First-principles data

rhombohedral Ga<sub>5</sub>B<sub>3</sub>Sb<sub>8</sub> in R3m was studied in PET-MAD-S 1.6 (machine-learned potential) (remark: without LO-TO splitting), where its maximum zone-center phonon frequency (no LO-TO splitting) equals 541 1/cm.
trigonal NiCu<sub>3</sub>In<sub>2</sub> in P-3m1 (+1.2% (10-10) biaxial strain) was studied in DFT (r2SCAN) (remark: without LO-TO splitting), where its maximum zone-center phonon frequency (no LO-TO splitting) equals 197 1/cm.
Within DFT (r2SCAN), monoclinic Au<sub>2</sub>In<sub>2</sub>SeS<sub>3</sub> in Cm (remark: without LO-TO splitting) is found to have a maximum zone-center phonon frequency (no LO-TO splitting) of 339 1/cm.
rhombohedral Cd<sub>5</sub>Sn<sub>3</sub>Se<sub>8</sub> in R-3m (+3% biaxial (0001) strain at constant perpendicular cell length) was studied in DFT (r2SCAN) (remark: without LO-TO splitting), where its maximum zone-center phonon frequency (no LO-TO splitting) equals 143 1/cm.
Within SevenNet-0 (machine-learned potential), BeSiP2 in Pna21 (remark: without LO-TO splitting) is found to have a maximum zone-center phonon frequency (no LO-TO splitting) of 510 1/cm.
Within DFT-PBEsol, trigonal CsNaMoCl<sub>6</sub> in P312 (-1.2% (0001) biaxial strain) (remark: without LO-TO splitting) is found to have a maximum zone-center phonon frequency (no LO-TO splitting) of 327 1/cm.
Sc2Pd2Zn in Immm was studied in DFT-PBEsol (remark: without LO-TO splitting), where its maximum zone-center phonon frequency (no LO-TO splitting) equals 264 1/cm.
triclinic Nb<sub>2</sub>TiSnS<sub>8</sub> in P-1 (ε = +3% along [001], all other strain components zero) was studied in r2SCAN+D3(BJ) (remark: without LO-TO splitting), where its maximum zone-center phonon frequency (no LO-TO splitting) equals 338 1/cm.